Simulation summary

[DFT (PBEsol)] ZnC4H4SeS3 [P1, no. 1]: K_0 = 18 GPa
[HSE06 hybrid DFT] Cu1 Ni1 Si4 [R-3m, no. 166]: K_0 = 135 GPa
[PET-OMAD-S (machine-learned potential)] Bi1 Cs1 S1 Se1 [Cm, no. 8]: K_0 = 35 GPa
[DFT (PBEsol)] Mo2 Pt1 Rh1 [Pmmm, no. 47]: K_0 = 301 GPa
[DFT (PBEsol)] Mg3HgO4 [P3m1]: K_0 = 111 GPa
[DFT (PBEsol)] Hf3TaC2N2 [P4/mmm]: K_0 = 288 GPa
[MACE-MPA-0 (machine-learned potential)] Ca3IrC4 [C2/m]: K_0 = 77 GPa
[PET-OMat-S (machine-learned potential)] Ir1 Mg1 Tl1 Zr1 [F-43m, no. 216]: K_0 = 125 GPa
[PET-OMAD-S (machine-learned potential)] Ga4AlBN6 [R3]: K_0 = 206 GPa
[SevenNet-0 (machine-learned potential)] Al1 Ga2 N4 Sc1 [Pmm2, no. 25]: K_0 = 167 GPa
[DFT (PBEsol)] I1 Ir1 O6 Sr1 [P312, no. 149]: K_0 = 95 GPa
[DFT (PBEsol)] Ag1 Bi3 O6 [P2/m, no. 10]: K_0 = 87 GPa
[DFT (PBEsol)] Eu4 O4 S1 Se1 [C2/m, no. 12]: K_0 = 97 GPa
[HSE03] Al2 Au1 Pd1 Ta2 [C2/m, no. 12]: K_0 = 191 GPa
[PET-MAD-S 1.6 (machine-learned potential)] Au1 Zn4 Zr1 [P6/mmm, no. 191]: K_0 = 110 GPa
[SevenNet-0 (machine-learned potential)] Rh5 Zn1 [P4/mmm, no. 123]: K_0 = 194 GPa
[PET-OMat-S (machine-learned potential)] Fe1 Mn1 Si8 [Cmmm, no. 65]: K_0 = 126 GPa
[DFT (PBEsol)] Au5 W1 [R32, no. 155]: K_0 = 202 GPa
[DFT (PBEsol)] MgPtH4 [Immm]: K_0 = 42 GPa
[PET-OMAD-S (machine-learned potential)] ordered Ge0.75Sn0.25O2 [P2/m, no. 10]: K_0 = 216 GPa
[PET-OMat-S (machine-learned potential)] Ag1 Ga2 Y3 [P4/mmm, no. 123]: K_0 = 64 GPa
[DFT (PBEsol)] Al1 As1 In3 Sb3 [Pmm2, no. 25]: K_0 = 48 GPa
[SevenNet-0+D3(BJ) (machine-learned potential)] Sr4Sb2O [I4mm] (remark: doubtful): K_0 = 45 GPa
[SevenNet-0 (machine-learned potential)] Ba3 O18 Pb3 Sr2 Ta4 [P-6, no. 174]: K_0 = 80 GPa
[DFT (PBEsol)] Hg1 S1 Se1 Zn1 [P6_3mc, no. 186]: K_0 = 62 GPa
[GAM] Cs4 Hg1 P2 [R-3m, no. 166]: K_0 = 12 GPa
[r2SCAN meta-GGA] Sn5 Sr1 [P6/mmm, no. 191]: K_0 = 42 GPa
[DFT (PBEsol)] Al1 Pt2 Sr1 Zn1 [I-4m2, no. 119]: K_0 = 102 GPa
[DFT-LDA] ScIn2AlN4 [Cmmm]: K_0 = 216 GPa
[PET-OMat-S (machine-learned potential)] B2 Ca1 Ge1 O6 [R-3, no. 148]: K_0 = 125 GPa
[DFT-LDA] Ge1 O2 Sn1 Sr6 [Fm-3m, no. 225]: K_0 = 55 GPa
[PET-OMAD-S (machine-learned potential)] Cd2 Hg2 Se1 Te3 [R3m, no. 160]: K_0 = 42 GPa